1. Hg₆S₂SeTe₃ (space group #12): PET-OMat-S (machine-learned potential) lowest optical phonon at the zone centre (negative if imaginary) -93.75 cm⁻¹
2. Nb₂Ta₂CN₃ (space group #8): DFT-PBEsol density of states within about 0.2 eV of the Fermi level 0.315 states/eV per atom
3. C6F4I2 (space group P21/c), at 2 GPa: optB88-vdW calculated band gap 2.94 eV
4. LiGaC4N4 (space group P-43m): AM05 (remark: doubtful) hole mass (harmonic mean over directions) 3.465 m_e
5. ordered Hg₀.₅Zn₀.₅O (space group #166), -0.8% biaxial strain in the (10-10) plane: DFT-HSE06 (remark: doubtful: a label or description may not fit the structure that was computed) calculated smallest direct gap 2.555 eV, hole mass (harmonic mean over directions) 1.153 m_e, energy relative to the unstrained cell 1.712 meV/atom, mean in-plane stress, positive in tension -1.880 GPa
6. Cd₄Al₂Sr₃ (space group #12): DFT-HSE06 volume 28.6 Å³/atom
7. NiCr2SnO6 (space group R3): rigid-ion Morse (force field) shear modulus (Hill average) 100.2 GPa, Young's modulus (Hill average) 258.4 GPa, elastic constant C11 346.6 GPa, elastic constant C12 146.7 GPa, elastic constant C13 136.3 GPa, elastic constant C33 316.6 GPa
8. LaKS₂ (space group #166): TASK electron effective mass 0.78 m_e
9. NbOBrI₂ (space group #12): vdW-DF-C09 calculated band gap 0.58 eV
10. Sb₂Ga₃As₅ (space group #44): PET-OMat-S+D3(BJ) (machine-learned potential) (remark: without LO-TO splitting) highest zone-center phonon 270 cm-1
11. Co₃C (space group #167): DFT (LDA) magnetic moment 0.59 μB/atom
12. AlGa₄BN₆ (space group #156): DFT-PBEsol (remark: without LO-TO splitting) highest zone-center phonon 1117 cm-1